First-principles data

Task: estimate the PET-OMat-S (machine-learned potential) result for ordered Mg0.5Cd0.5Te(11-20) surface in P3m1 (7.0 Å film).
Answer: surface energy 0.24 J m⁻²

Task: estimate the LDA result for anti-CdCl2-type Y2C(11-20) surface (7.1 Å film) (remark: doubtful: it includes the strain energy of another functional's geometry).
Answer: surface energy 1.38 J m⁻²

Task: estimate the MEAM (force field) result for CuCo(100) surface in C2/m (4.0 Å film).
Answer: surface energy 1.37 J m⁻²

Task: estimate the PBE result for AlCuCoTi(110) surface in P4mm (7.9 Å film) (remark: doubtful: it includes the strain energy of another functional's geometry).
Answer: surface energy 1.60 J m⁻²